PtSbSr (P-6m2, No. 187), +1.5% biaxial strain parallel to (0001) by PBEsol (remark: without LO-TO splitting) → highest-frequency Γ mode without LO–TO splitting 175 cm-1
D022 vanadium trialuminide, +3.6% biaxial (001) strain at constant perpendicular cell length by PET-MAD-S 1.6 (machine-learned potential) (remark: without LO-TO splitting) → highest-frequency Γ mode without LO–TO splitting 344 cm-1
WC-type tantalum nitride, [1-100] axis strained uniaxially by +1.6% by vdW-DF (remark: without LO-TO splitting) → highest-frequency Γ mode without LO–TO splitting 509 cm-1
CHf3Mo3N5 (P2/m, No. 10) by PET-MAD-S 1.6 (machine-learned potential) (remark: without LO-TO splitting) → highest-frequency Γ mode without LO–TO splitting 703 cm-1
Ag2GaInSe4 (Ama2, No. 40) by PW91 (remark: without LO-TO splitting) → highest-frequency Γ mode without LO–TO splitting 239 cm-1
Cu3Au-type Nb3Si by r2SCAN (remark: without LO-TO splitting) → highest-frequency Γ mode without LO–TO splitting 292 cm-1
GaIn2O6Sc (R3, No. 146) by r2SCAN (remark: without LO-TO splitting) → highest-frequency Γ mode without LO–TO splitting 651 cm-1
Cd2SbCl (R3m) by PET-OMat-S (machine-learned potential) (remark: without LO-TO splitting) → highest-frequency Γ mode without LO–TO splitting 168 cm-1
HfMo2N3 (C2/m, No. 12) by PET-MAD-S 1.6 (machine-learned potential) (remark: without LO-TO splitting) → highest-frequency Γ mode without LO–TO splitting 578 cm-1
SrP2 (I4/mmm) by PBE (remark: without LO-TO splitting) → highest-frequency Γ mode without LO–TO splitting 584 cm-1
CNNbTi (Cm, No. 8) by PET-MAD-S 1.6 (machine-learned potential) (remark: without LO-TO splitting) → highest-frequency Γ mode without LO–TO splitting 644 cm-1
Cu2GaInO4 (P-3m1, No. 164) by SevenNet-0+D3(BJ) (machine-learned potential) (remark: without LO-TO splitting) → highest-frequency Γ mode without LO–TO splitting 739 cm-1